First-principles data

silicon vacancy close to the Si(111)/SiO$_2$ interface, depth 3.8 Å in Si (interface 2), site coordinated by 4 Si / DFT-HSE06 (remark: one site in one model; one charge is only metastable; a nearby site is lower; a lower state of another sort isn't counted; this method missed its lab check; includes rebonding) / vertical level above valence band of Si (charge -1 to -2) 1.43 eV / relaxation energy after the vertical transition (charge -1 to -2) 0.24 eV / vertical level above valence band of Si (charge -2 to -1) 0.72 eV / relaxation energy after the vertical transition (charge -2 to -1) 0.47 eV / mass-weighted displacement ΔQ between the charge states (-1/-2) 7.0 amu^½ Å
wurtzite GaN [P6$_3$mc], Li substituting for Ga neighboring Si substituting for Ga, defect charge of -1 / DFT-r2SCAN / Bader charge of N (one atom 1.1 Å from the defect's centre) -1.93 e / Bader charge of N (one atom 2.0 Å from the defect's centre) -1.85 e / Bader charge of N (mean over 2 atoms 2.6 Å from the defect's centre) -1.65 e / Bader charge of Ga (mean over 4 atoms 2.7 Å from the defect's centre) 1.61 e / Bader charge of N (mean over 2 atoms 3.0 Å from the defect's centre) -1.85 e / Bader charge of N (one atom 3.4 Å from the defect's centre) -1.65 e